Formula	Space group	Case	Theory	Remark	Result
gas-phase reaction Al(CH3CH(CH2)CH3)2(N(CH3)2) → AlH(CH3CH(CH2)CH3)(N(CH3)2) + CH3C(CH2)CH3	-	-	optB88-vdW//PBE0-D3(BJ)	the same calculation in ωB97M-V missed its lab check on main-group barriers	activation enthalpy at 298 K (one step) 111.9 kJ/mol
pair of neutral Na and Ge atoms in vacuum	-	lowest electronic state found, the interaction energy over the bare nuclei's repulsion	scalar-relativistic r2SCAN	not checked against measurements	screening function (1 Å apart) 0.0111; screening function (1.1 Å apart) 0.00787; screening function (1.2 Å apart) 0.00573; screening function (1.3 Å apart) 0.00426; screening function (1.4 Å apart) 0.00320; screening function (1.5 Å apart) 0.00239
gas-phase dissociative electron attachment e⁻ + HNEt2 → CH3CH2NHCH2CH2 + H⁻	-	parent molecule: diethylamine	ωB97M-V//ωB97X-D3(BJ)	not checked against measurements	thermochemical threshold energy at 0 K 3.54 eV
amorphous 1:1:2 indium-gallium-zinc oxide	-	In atom (with a share of the trapped electrons; neighbours O at 2.14, 2.17, 2.34 and 2.45 Å; nearest metal Zn at 2.62 Å; 1.8 Å from the defect) at an O vacancy (charge 0; the missing O was bonded to 2 In and 2 Zn; nearest metals Zn at 1.7 Å, In at 1.8 Å, In at 2.5 Å, Zn at 2.6 Å and Zn at 3.5 Å)	r2SCAN meta-GGA	a learned potential made the glass	gain of s electrons in the atom's sphere (relative to the same atom without the defect) 0.18
amorphous InGaZnO4 with 6.9 OH per nm²	-	Si atom (in a molecule with no bond to the surface; bonded to N and 3 C; one of 2 alike) of intact adsorbed SiMe3(NHSiMe3), coverage 0.86 per nm²	r2SCAN ΔSCF on r2SCAN+rVV10 geometries	not checked against measurements; one small patch, and a learned potential made the glass; the surface is metastable, as it has a lower form	core-level Si 2p3/2 binding-energy shift (relative to Si bonded to N and 3 C in gaseous SiMe3(NHSiMe3)) -0.44 eV; initial-state part of the Si 2p3/2 shift (relative to Si bonded to N and 3 C in gaseous SiMe3(NHSiMe3)) 0.46 eV; final-state (screening) part of the Si 2p3/2 shift (relative to Si bonded to N and 3 C in gaseous SiMe3(NHSiMe3)) -0.90 eV
Ta-doped 2H-MoSe2 (P63/mmc) with 3.12% of Mo sites substituted (5.0×10²⁰ cm⁻³)	-	bulk layered crystal, periodic array of neutral dopants, at the undoped r2SCAN+rVV10 lattice, no spin-orbit coupling	r2SCAN on r2SCAN+rVV10 geometries	the same calculation in HSE06 missed its lab check	optical effective mass along c (undoped host with as many holes in rigid bands) 1.41 m_e; optical effective mass perpendicular to c (undoped host with as many holes in rigid bands) 0.870 m_e
TiCl3(PH3) + Cl⁻ channel of DEA to gaseous TiCl4(PH3)	-	-	B2GP-PLYP-D3(BJ)//ωB97X-D3(BJ)	not checked against measurements	thermochemical threshold energy at 0 K -0.03 eV
threefold-coordinated (sp²) amorphous BN	-	reaction B-N + NH3 → B-NH2 + H-N of one molecule with one B-N bond, at one 1.5 Å bond picked as typical, with the attacked B bonded to 3 N, and the leaving N to 3 B at angles of 114° and 115° to the bond	rev-vdW-DF2 on r2SCAN+rVV10 geometries	the same calculation in r2SCAN+rVV10 missed its lab check on reaction energies; the glass is a bond-switching model; other bonds change too	reaction energy (from the free gas and the empty glass, negative if favourable) -0.48 eV
amorphous TiO2 with 4.1 OH/nm²	-	reaction O-H* + HfCl4 → O-HfCl3* + HCl at a full inhibitor layer of bis(dimethylamino)dimethylsilane (bound by SiMe2(NMe2)2 + H* → SiC4H12N* + C2H7N; 2.0 per nm²), 1.46 nm² cell, gas at 10 Pa	transition-state theory on HSE06-D3(BJ)//r2SCAN+rVV10	not checked against measurements; from a constrained structure, not a true saddle; one patch of a glass that a learned potential made; the products lie above the transition state; the separated products may be too high; with estimated vibrations	log10 of the net rate per site in s⁻¹, ignoring competing reactions (150 °C) 3.3; log10 of the net rate per site in s⁻¹, ignoring competing reactions (250 °C) 4.1; log10 of the net rate per site in s⁻¹, ignoring competing reactions (350 °C) 4.0
TiF4 adsorbed on Si-terminated C54-TiSi2(111) precovered with 17.6 Ti per nm²	-	1.36 nm² cell	optB88-vdW//rev-vdW-DF2	the same calculation in rev-vdW-DF2 missed its lab check on clean surfaces; the program warned about an electronic state; it binds differently on the clean surface	change in adsorption energy from the clean surface (positive if weaker) -4.42 eV
antipolar orthorhombic (Pbca) Hf0.5Zr0.5O2 with N on 9.38% of the anion sites and compensating vacancies on 4.69% of the O sites	-	stress-free, one quasi-random Hf16Zr16O55N6 cell	r2SCAN+rVV10	not checked against measurements	calculated band gap (counting any defect levels) 3.59 eV
the aqueous cleavage of the Si-Si bond of Si(OSiH3)3-SiH3 (a cluster model of silicon under its native oxide) by water	-	3 further explicit waters, in pure water, associative path	PBE0-D3(BJ)/SMD//B3LYP-D4	this method missed its lab check	Gibbs energy of the reactant complex relative to the separated reactants (25 °C) 29.0 kJ/mol; Gibbs energy of the first transition state relative to the separated reactants (Si-O forms and 2 H transfers, 25 °C) 90.6 kJ/mol; Gibbs energy of the first intermediate relative to the separated reactants (adduct, 25 °C) 79.8 kJ/mol; Gibbs energy of the second transition state relative to the separated reactants (H transfer, 25 °C) 82.4 kJ/mol; Gibbs energy of the second intermediate relative to the separated reactants (adduct, 25 °C) 78.7 kJ/mol; Gibbs energy of the third transition state relative to the separated reactants (Si-Si breaks and H transfer, 25 °C) 116.7 kJ/mol
IrBr4 + O⁻ channel of DEA to gaseous IrOBr4	-	-	PBE0-D3(BJ)//ωB97X-D3(BJ)	not checked against measurements; a ground state's spin is unsure	thermochemical threshold energy at 0 K 1.65 eV
bare NiAl(110)	-	F atom (bonded to Al of the surface; one of 2 alike) of reacted ClF3 (split into Cl (on Al and Ni) and 3 × F (on Al)), coverage 1.08 per nm²	RPBE ΔSCF on r2SCAN+rVV10 geometries	not checked against measurements; other products may be lower	core-level F 1s binding-energy shift (relative to F bonded to Cl in gaseous ClF3, the mean over its unlike such atoms, after adding the adsorbate-free surface's work function) -5.08 eV
W	Im-3m, #229	step edge parallel to [001] between (110) terraces, unreconstructed, one layer high, from the vicinal (750) surface with terraces 13.4 Å wide	r2SCAN+rVV10 on rescaled PBEsol geometries	this method missed its lab check	step formation energy per period 1009 meV; step formation energy per length 318.4 meV/Å
monoclinic O2Zr	P21/c, #14	N_O–Vac_O center, charge 0, spin 1/2, on the O site with 4 Zr at a mean 2.21 Å and the O site with 3 Zr at a mean 2.09 Å, about C1 symmetry, nucleus: O with 3 Zr at 2.06 to 2.15 Å, 3.61 Å from the atom with the most spin	DD-PBE0 on HSE06 geometries	-	isotropic ¹⁷O hyperfine coupling a -8.62 MHz; axial ¹⁷O hyperfine coupling b (A∥ = a + 2b) -2.69 MHz; quadrupole coupling eQVzz/h of ¹⁷O 0.74 MHz; net spin on the atom (in its Voronoi cell) 0.040 electrons
non-crystalline Ga-Zn oxide of metal composition Ga:Zn = 1:5	-	O atom (neighbours Ga at 1.85 Å (which has 4 O), Zn at 1.88 Å (4 O), Zn at 1.91 Å (4 O)), defect-free, quenched sample 2	r2SCAN meta-GGA	not checked against measurements; a learned potential made the glass	initial-state O 1s binding-energy shift (relative to its element's mean in the defect-free film) -0.21 eV
Ge in place of one Ir atom 1.8 Å below the Ir(100) surface	-	-	rev-vdW-DF2	the real surface reconstructs, unlike this one; metastable, as the impurity lies over 1 eV lower away from the site	height of Ge above the clean surface's top atoms -1.83 Å; displacement of Ge from the lattice site 0.01 Å; distance from Ge to the nearest Ir 2.63 Å; Bader charge of Ge 0.77 e; largest displacement of a host atom 0.04 Å
AlMeCl2 adsorbed on amorphous SiO2 with 4.1 OH per nm²	-	coverage 0.69 per nm², intact	r2SCAN+rVV10	this method missed its lab check; one small patch, and a learned potential made the glass; counts from the monomer, though the vapour can be largely dimers; the surface is metastable, as it has a lower form	adsorption energy (negative if bound) -1.74 eV
amorphous In-Ga-Zn oxide (In:Ga:Zn = 1:4:1)	-	O atom (bonded to 3 Ga; 2.96 Å from the defect) at an O vacancy (charge 0; the missing O was bonded to 1 In and 2 Ga; nearest metals Ga at 1.3 Å, Ga at 1.6 Å, In at 2.2 Å, In at 3.4 Å and Ga at 3.4 Å)	r2SCAN meta-GGA	not checked against measurements; a learned potential made the glass; with the core hole its sign may differ	initial-state O 1s binding-energy shift (relative to its element's mean in the defect-free film) 0.14 eV; initial-state O 1s binding-energy shift (relative to the same atom without the defect) 0.03 eV
CV2	Pbcn, #60	r2SCAN structure, axes a < c < b	r2SCAN + Boltzmann transport with a constant relaxation time	this method missed its lab check on Hall coefficients for a constant mean free path	ordinary weak-field Hall coefficient at 295 K (negative if electron-like) (field along a) 6.75 ×10⁻¹⁰ m³/C; ordinary weak-field Hall coefficient at 295 K (negative if electron-like) (field along b) 0.102 ×10⁻¹⁰ m³/C; ordinary weak-field Hall coefficient at 295 K (negative if electron-like) (field along c) 3.44 ×10⁻¹⁰ m³/C; ordinary weak-field Hall coefficient at 295 K (negative if electron-like) (averaged over directions) 3.43 ×10⁻¹⁰ m³/C
the reaction CCCCC* → CCCC* + C* on Al/Co-terminated CoAl(110)	-	-	optB88-vdW//rev-vdW-DF2	not checked against measurements	reaction energy (each species adsorbed separately) -0.11 eV
amorphous 2:1:3 indium-gallium-zinc oxide	-	O atom (bonded to 1 In, 1 Ga and 2 Zn at 1.85 to 2.22 Å), defect-free, quenched sample 2	r2SCAN with semicore states	such values missed their lab check; a learned potential made the glass	quadrupole coupling C_Q of ¹⁷O 2.24 MHz
B2Rh6Sn5	P-62m, #189	r2SCAN structure	PBEsol + Boltzmann transport with a constant mean free path	not checked against measurements	transverse orbital magnetoresistance Δρ/ρ (averaged over three axes, with field times mean free path at 100 T nm) 3.5 %; transverse orbital magnetoresistance Δρ/ρ (averaged over three axes, with field times mean free path at 1000 T nm) 80 %; longitudinal orbital magnetoresistance Δρ/ρ (averaged over three axes, with field times mean free path at 100 T nm) 1.9 %; longitudinal orbital magnetoresistance Δρ/ρ (averaged over three axes, with field times mean free path at 1000 T nm) 20 %